Simulation summary

1. monoclinic Y2Sc4P2As3Sb [Cm]: r2SCAN density 4.779 g/cm3, average nearest-neighbor distance 2.717 Å, a 17.28 Å, b-axis length 3.966 Å, lattice parameter c 7.975 Å, interaxial angle β in the conventional cell 103.1 °
2. orthorhombic HfNiRu5Zn [Amm2]: r2SCAN density 11.94 g/cm3, average nearest-neighbor distance 2.600 Å, a 4.325 Å, b-axis length 5.496 Å, lattice parameter c 9.455 Å, mean separation ⟨d⟩ between nickel and its 12 closest neighbors 2.714 Å
3. triclinic Fe9Al8In4 [P1]: PBEsol density 6.517 g/cm3, average nearest-neighbor distance 2.472 Å, a 6.318 Å, b-axis length 6.488 Å, lattice parameter c 7.939 Å, mean separation ⟨d⟩ between aluminum and its 6 closest neighbors 2.553 Å
4. rhombohedral Ta2NbSe3 [R32]: r2SCAN density 10.84 g/cm3, average nearest-neighbor distance 2.633 Å, a 5.923 Å, lattice parameter c 10.47 Å, mean separation ⟨d⟩ between niobium and its 6 closest neighbors 2.637 Å, mean separation ⟨d⟩ between tantalum and its 6 closest neighbors 2.633 Å
5. monoclinic Mg4Zn3CdTe8 [C2]: HSE06 density 4.625 g/cm3, average nearest-neighbor distance 2.707 Å, a 8.991 Å, b-axis length 12.67 Å, lattice parameter c 8.996 Å, interaxial angle β in the conventional cell 89.98 °
6. triclinic K2H2SeS [P1]: PBEsol density 1.624 g/cm3, average nearest-neighbor distance 2.001 Å, a 6.705 Å, b-axis length 6.786 Å, lattice parameter c 9.806 Å, mean nearest-neighbour distance of Se 1.486 Å
7. orthorhombic Mn3CuO4 [Fmmm]: r2SCAN density 5.375 g/cm3, average nearest-neighbor distance 1.941 Å, a 5.730 Å, b-axis length 6.099 Å, lattice parameter c 10.34 Å, mean separation ⟨d⟩ between copper and its 4 closest neighbors 2.086 Å
8. orthorhombic In4PAsBi2 [Amm2]: r2SCAN density 6.292 g/cm3, average nearest-neighbor distance 2.700 Å, a 4.498 Å, b-axis length 8.990 Å, lattice parameter c 12.83 Å, mean separation ⟨d⟩ between bismuth and its 4 closest neighbors 2.868 Å
9. orthorhombic Nb3HfV2GeSi2 [Amm2]: r2SCAN density 7.921 g/cm3, average nearest-neighbor distance 2.573 Å, a 3.511 Å, b-axis length 11.78 Å, lattice parameter c 6.976 Å, mean separation ⟨d⟩ between hafnium and its 12 closest neighbors 2.897 Å
10. tetragonal Mg2Cd2Hg4TeSe7 [I4mm]: r2SCAN density 7.712 g/cm3, average nearest-neighbor distance 2.814 Å, a 5.688 Å, lattice parameter c 23.38 Å, mean separation ⟨d⟩ between tellurium and its 6 closest neighbors 2.908 Å, mean separation ⟨d⟩ between selenium and its 6 closest neighbors 2.866 Å
11. Zr8Zn2CdInC4 [Imm2]: r2SCAN density 6.633 g/cm3, average nearest-neighbor distance 2.496 Å, a 3.331 Å, b-axis length 29.58 Å, lattice parameter c 5.773 Å, mean separation ⟨d⟩ between indium and its 12 closest neighbors 3.266 Å
12. monoclinic HgSb2SeSCl2 [Cm]: PBEsol density 5.530 g/cm3, average nearest-neighbor distance 2.740 Å, a 13.98 Å, b-axis length 3.880 Å, lattice parameter c 7.306 Å, interaxial angle β in the conventional cell 108.5 °
13. Sr4Ni4Sn7Si [Cm]: PBEsol density 6.526 g/cm3, average nearest-neighbor distance 2.690 Å, a 9.093 Å, b-axis length 8.873 Å, lattice parameter c 9.388 Å, interaxial angle β in the conventional cell 104.0 °
14. hexagonal FeZn2Ga6 [P-62m]: r2SCAN density 7.197 g/cm3, average nearest-neighbor distance 2.526 Å, a 7.025 Å, lattice parameter c 3.266 Å, mean separation ⟨d⟩ between gallium and its 8 closest neighbors 2.715 Å
15. Cu3AlGa2Te6 [P31m]: r2SCAN density 5.632 g/cm3, average nearest-neighbor distance 2.568 Å, a 7.384 Å, lattice parameter c 7.011 Å, mean separation ⟨d⟩ between gallium and its 4 closest neighbors 2.697 Å, mean separation ⟨d⟩ between aluminum and its 4 closest neighbors 2.671 Å
16. monoclinic Sc4AsTeSe3 [Cm]: r2SCAN density 4.852 g/cm3, average nearest-neighbor distance 2.666 Å, a 12.23 Å, b-axis length 5.615 Å, lattice parameter c 8.620 Å, interaxial angle β in the conventional cell 134.3 °